First-principles data

[r2SCAN+rVV10] Ir(001) on ZrO2(101) (tetragonal zirconia structure) (remark: this method failed a lab check: a work of adhesion's change between two substrates): interface separation energy = 1.65 J m⁻², adhesion work (no more than twice the surface energy of the metal) = 1.65 J m⁻², equilibrium wetting angle θeq = 122 degrees